Calculated properties

| Formula | Case | Method | Remark | Result |
|---|---|---|---|---|
| the gas-phase reaction Zn(NiPr2)2 → ZnH(NiPr2) + iPrN=CMe2 | - | ωB97M(2)//PBE0-D3(BJ) | not checked against measurements | molar enthalpy of reaction, Δ_rH_m, at 298 K 92.4 kJ mol⁻¹ |
| gas-phase reaction SiH3(GeH3) → SiH2 + GeH4 | - | r2SCAN-D4//PBE0-D3(BJ) | - | molar enthalpy of reaction, Δ_rH_m, at 298 K 260.9 kJ mol⁻¹ |
| gas-phase oxidative addition Mo(CH2CHCH2)Cp(CO) + SiH2Cl2 → MoH(CH2CHCH2)(SiHCl2)Cp(CO) | - | r2SCAN-D4//ωB97X-D3(BJ) | the same calculation in ωB97M-V missed its lab check on transition metals' reaction enthalpies | H(products) − H(reactants) at 298 K -154.5 kJ mol⁻¹ |
| gas-phase ligand exchange Ru(acac)2(CO)2 + Si2H6 → RuH(acac)(CO)2 + CH3C(O)CHC(CH3)OSiH2SiH3 | acac: acetylacetonate | PBE0-D3(BJ)//ωB97X-D3(BJ) | not checked against measurements | H(products) − H(reactants) at 298 K 22.4 kJ mol⁻¹ |
| gas-phase reaction Ti(OEt)4 + H2S → Ti(OEt)3(SH) + EtOH | - | ωB97M(2)//PBE0-D3(BJ) | not checked against measurements | molar enthalpy of reaction, Δ_rH_m, at 298 K 28.2 kJ mol⁻¹ |
| gas-phase silylation Rh(EtCp)(CO)2 + SiH4 → Rh(SiH3)(CO)2 + EtCpH | EtCpH: 1-ethylcyclopentadiene | r2SCAN-D4//ωB97X-D3(BJ) | not checked against measurements | H(products) − H(reactants) at 298 K 136.7 kJ mol⁻¹ |
| gas-phase reaction Al(N(CH3)2)2Cp → Al(N(CH3)2)(CH3N)Cp + CH3 | - | ωB97M(2)//PBE0-D3(BJ) | not checked against measurements | 298 K enthalpy of reaction 353.4 kJ mol⁻¹ |
| gas-phase reaction SiHF3 → SiF2 + HF | - | CCSD(T)//PBE0-D3(BJ) | not checked against measurements | 298 K enthalpy of reaction 292.6 kJ mol⁻¹ |
| gas-phase reaction PEt3 + NH3 → PEt2(NH2) + C2H6 | - | ωB97M(2)//PBE0-D3(BJ) | not checked against measurements | molar enthalpy of reaction, Δ_rH_m, at 298 K -20.1 kJ mol⁻¹ |
| gas-phase reaction HfCpCl3 + Si(CH3)(OSiH3)3 → Hf(CH3)Cl3 + Si(OSiH3)3(cyclo[CHCHCHCHCH]) | second reactant: a molecular model of a methyl; surface modeled: a low-k organosilicate | r2SCAN-D4//ωB97X-D3(BJ) | not checked against measurements | H(products) − H(reactants) at 298 K 173.1 kJ mol⁻¹ |
| gas-phase oxidative-addition pathway from W(CO)5 + CH4 to WH(CH3)(CO)5 | - | CCSD(T)//ωB97X-D3(BJ) | the same calculation in ωB97M-V missed its lab check on transition metals' reaction enthalpies | H(products) − H(reactants) at 298 K 36.8 kJ mol⁻¹ |
| gas-phase reaction CH3C(CH2)OH → CH3C(CH2)O + H | - | CCSD(T)//PBE0-D3(BJ) | - | 298 K enthalpy of reaction 354.6 kJ mol⁻¹ |
| gas-phase formation of SiCl3I and H2 from SiHCl3 and HI by protonolysis | - | r2SCAN-D4//ωB97X-D3(BJ) | - | H(products) − H(reactants) at 298 K -59.5 kJ mol⁻¹ |
| addition reaction RuO4 + NH3 → RuO2(NH2O)(OH) in the gas phase | - | PW6B95-D3(BJ)//ωB97X-D3(BJ) | not checked against measurements | H(products) − H(reactants) at 298 K -42.8 kJ mol⁻¹ |
| gas-phase reaction HfI4 + cyclo[OSiH2OSiH2OSiH2OSiH2] → Hf(OSiH2OSiH2OSiH2OSiH2I)I3 | second reactant: a molecular model of a siloxane ring of four Si; surface modeled: silica | r2SCAN-D4//ωB97X-D3(BJ) | not checked against measurements; the new group bends back onto the metal, which a surface may not allow; the bond is only partly broken in the product | H(products) − H(reactants) at 298 K 16.1 kJ mol⁻¹ |
| gas-phase reaction CH3C(CH3)O → CH3C(CH2)O + H | - | optB88-vdW//PBE0-D3(BJ) | not checked against measurements | 298 K enthalpy of reaction 391.5 kJ mol⁻¹ |
| gas-phase conversion of NbI5 to Nb(SiH3)I4 via silylation by Si2H6 with release of SiH3I | - | ωB97M-V//ωB97X-D3(BJ) | not checked against measurements | H(products) − H(reactants) at 298 K -12.1 kJ mol⁻¹; ΔG_rxn (100 °C, 1 bar) -16.4 kJ mol⁻¹; ΔG_rxn (200 °C, 1 bar) -17.7 kJ mol⁻¹; ΔG_rxn (300 °C, 1 bar) -18.9 kJ mol⁻¹; ΔG_rxn (400 °C, 1 bar) -20.2 kJ mol⁻¹ |
| Rh(acac) + Si2H6 → Rh(SiH3)2(acac) (oxidative addition, gas phase) | acac: acetylacetonate | ωB97M-V//ωB97X-D3(BJ) | this method missed its lab check on transition metals' reaction enthalpies; a ground state's spin is unsure; a species has a lower, rearranged form; the bond is only partly broken in the product | H(products) − H(reactants) at 298 K -218.7 kJ mol⁻¹; ΔG_rxn (100 °C, 1 bar) -151.2 kJ mol⁻¹; ΔG_rxn (200 °C, 1 bar) -132.6 kJ mol⁻¹; ΔG_rxn (300 °C, 1 bar) -114.0 kJ mol⁻¹; ΔG_rxn (400 °C, 1 bar) -95.6 kJ mol⁻¹ |
| gas-phase reaction Cu(P(CH3)3)Cp → CuCp + P(CH3)3 | - | optB88-vdW//PBE0-D3(BJ) | not checked against measurements | 298 K enthalpy of reaction 232.6 kJ mol⁻¹ |
| gas-phase reaction TeH(NEt2) → TeH2 + EtN=CHMe | - | CCSD(T)//PBE0-D3(BJ) | not checked against measurements | molar enthalpy of reaction, Δ_rH_m, at 298 K 20.0 kJ mol⁻¹ |
| gas-phase reaction Si(NMe2)3(OMe) → SiH(NMe2)3 + HCHO | - | PBE0-D3(BJ) | not checked against measurements | molar enthalpy of reaction, Δ_rH_m, at 298 K 209.5 kJ mol⁻¹; entropy of reaction at 298 K and 1 bar 158 J/(mol K) |
| gas-phase reaction CH3N(CH3)CH2CHNCH3 → HN(CH3)2 + CH2CHNCH2 | - | RPBE//PBE0-D3(BJ) | not checked against measurements | 298 K enthalpy of reaction 43.5 kJ mol⁻¹ |
| gas-phase reaction CH3CH(CH3)NCCH2 → CH3CHCH2 + CH2CNH | - | RPBE//PBE0-D3(BJ) | not checked against measurements | 298 K enthalpy of reaction 54.1 kJ mol⁻¹ |
| gas-phase protolysis Cu(iPr-amd) + CH3OH → Cu(CH3O) + HiPr-amd | HiPr-amd: N,N'-diisopropylacetamidine, iPr-amd: N,N'-diisopropylacetamidinate | PBE0-D3(BJ)//ωB97X-D3(BJ) | the same calculation in ωB97M-V missed its lab check on transition metals' reaction enthalpies | H(products) − H(reactants) at 298 K 60.1 kJ mol⁻¹ |
| gas-phase reaction WF3 → WF2 + F | - | optB88-vdW//PBE0-D3(BJ) | spin-orbit coupling is treated only roughly; a ground state's spin is unsure | 298 K enthalpy of reaction 548.8 kJ mol⁻¹ |
| gas-phase reaction Ir(C2H4)2Cp → Ir(C2H4)Cp + C2H4 | - | ωB97M-V//PBE0-D3(BJ) | not checked against measurements | 298 K enthalpy of reaction 202.1 kJ mol⁻¹ |
| gas-phase reaction Al(N(CH3)2)(CH3)2 → AlH(CH3)2 + CH3NCH2 | - | r2SCAN-D4//PBE0-D3(BJ) | the same calculation in ωB97M-V missed its lab check | 298 K enthalpy of reaction 193.9 kJ mol⁻¹ |
| gas-phase protolysis Mo(CH2CHCH2)Cp(CO)2 + HCl → Mo(CH2CHCH2)Cl(CO)2 + CpH | - | ωB97M-V//ωB97X-D3(BJ) | this method missed its lab check on transition metals' reaction enthalpies | H(products) − H(reactants) at 298 K 120.3 kJ mol⁻¹; ΔG_rxn (100 °C, 1 bar) 101.6 kJ mol⁻¹; ΔG_rxn (200 °C, 1 bar) 96.7 kJ mol⁻¹; ΔG_rxn (300 °C, 1 bar) 92.0 kJ mol⁻¹; ΔG_rxn (400 °C, 1 bar) 87.4 kJ mol⁻¹ |
| gas-phase reaction GeH3I → GeH2 + HI | - | ωB97M(2)//PBE0-D3(BJ) | not checked against measurements | molar enthalpy of reaction, Δ_rH_m, at 298 K 228.8 kJ mol⁻¹ |
| the gas-phase reaction MoCp(CO)2(NO) → MoCp(CO)2 + NO | - | ωB97M-V//PBE0-D3(BJ) | not checked against measurements; unsure, as CCSD(T) disagrees; a ground state's spin is unsure | 298 K enthalpy of reaction 303.0 kJ mol⁻¹ |
| gas-phase reaction Zr(MeCp)2Me(OMe) + NH3 → Zr(MeCp)2Me(NH2) + MeOH | - | CCSD(T)//PBE0-D3(BJ) | not checked against measurements | molar enthalpy of reaction, Δ_rH_m, at 298 K 65.1 kJ mol⁻¹ |
| the gas-phase reaction SiI3OCH(CH2N(CH3)2)(CH3) → SiI2OCH(CH2N(CH3)2)(CH3) + I | - | r2SCAN-D4//PBE0-D3(BJ) | - | 298 K enthalpy of reaction 234.9 kJ mol⁻¹ |